| Formula | System | Theory | Remark | Result |
|---|---|---|---|---|
| amorphous 10:1:1 indium-gallium-zinc oxide | O atom (bonded to 4 In; 3.69 Å from the defect) at an O vacancy (charge +2; the missing O was bonded to 4 In; nearest metals In at 2.1 Å, In at 2.2 Å, In at 2.5 Å, In at 2.6 Å and Zn at 3.4 Å) | LAK on r2SCAN geometries | such values missed their lab check; a learned potential made the glass | ¹⁷O quadrupole coupling C_Q (eQV_zz/h) 1.90 MHz |
| amorphous-phase Ga₂O₃ | O atom (bonded to 3 Ga; 2.39 Å from the defect) at interstitial H (charge +1; as a hydroxyl; nearest metals Ga at 2.3 Å, Ga at 2.6 Å, Ga at 2.7 Å, Ga at 2.7 Å and Ga at 2.9 Å) | HSE06 on r2SCAN geometries | such values missed their lab check; a learned potential made the glass | ¹⁷O quadrupole coupling C_Q (eQV_zz/h) 4.74 MHz |
| amorphous In-Ga-Zn oxide (In:Ga:Zn = 1:4:1) | O atom (bonded to 1 In, 2 Ga and 1 Zn; 3.68 Å from the defect) at an O vacancy (charge +2; the missing O was bonded to 2 Ga and 1 Zn; nearest metals Ga at 2.0 Å, Ga at 2.3 Å, Ga at 2.6 Å, Zn at 2.7 Å and In at 3.4 Å) | HSE06 on r2SCAN geometries | such values missed their lab check; a learned potential made the glass; includes a lasting rearrangement of the glass | ¹⁷O quadrupole coupling C_Q (eQV_zz/h) -2.33 MHz |
| gallium zinc oxide (amorphous, 1 Ga per 5 Zn) | O atom (bonded to 4 Zn; 3.85 Å from the defect) at interstitial H (charge +1; as a hydroxyl; nearest metals Zn at 2.4 Å, Zn at 2.4 Å, Zn at 2.5 Å, Zn at 2.6 Å and Zn at 2.8 Å) | HSE06 on r2SCAN geometries | such values missed their lab check; a learned potential made the glass; includes a lasting rearrangement of the glass | ¹⁷O quadrupole coupling C_Q (eQV_zz/h) -1.73 MHz |
| gallium zinc oxide (amorphous, 2 Ga per 1 Zn) | O atom (bonded to 2 Ga and 1 Zn; 3.19 Å from the defect) at interstitial H (charge +1; as a hydroxyl; nearest metals Ga at 2.4 Å, Zn at 2.5 Å, Ga at 2.5 Å, Ga at 2.6 Å and Zn at 3.3 Å) | DFT (r2SCAN) | such values missed their lab check; a learned potential made the glass | ¹⁷O quadrupole coupling C_Q (eQV_zz/h) 5.26 MHz; EFG asymmetry parameter η 0.17 |
| indium gallium oxide (amorphous, 3 In per 1 Ga) | O atom (bonded to 4 In; 3.57 Å from the defect) at an O vacancy holding one H (charge +1; as H on metal; the missing O was bonded to 4 In; nearest metals In at 2.2 Å, In at 2.3 Å, In at 2.3 Å, In at 2.4 Å and In at 3.6 Å) | DFT (r2SCAN) | such values missed their lab check; a learned potential made the glass | ¹⁷O quadrupole coupling C_Q (eQV_zz/h) 2.28 MHz; EFG asymmetry parameter η 0.89 |
| gallium zinc oxide (amorphous, 1 Ga per 2 Zn) | O atom (bonded to 4 Zn; 2.81 Å from the defect) at an O vacancy (charge +2; the missing O was bonded to 2 Ga and 2 Zn; nearest metals Zn at 2.1 Å, Ga at 2.2 Å, Ga at 2.5 Å, Zn at 2.6 Å and Zn at 3.1 Å) | DFT (r2SCAN) | such values missed their lab check; a learned potential made the glass; includes a lasting rearrangement of the glass; the sign means little, as η is near 1 | ¹⁷O quadrupole coupling C_Q (eQV_zz/h) -0.87 MHz; EFG asymmetry parameter η 0.99 |
| amorphous In-Zn oxide (In:Zn = 1:5) | O atom (bonded to 4 Zn; 2.69 Å from the defect) at an O vacancy (charge +2; the missing O was bonded to 4 Zn; nearest metals Zn at 1.9 Å, Zn at 2.0 Å, Zn at 2.1 Å, Zn at 2.9 Å and Zn at 3.3 Å) | LAK on r2SCAN geometries | such values missed their lab check; a learned potential made the glass | ¹⁷O quadrupole coupling C_Q (eQV_zz/h) -1.78 MHz |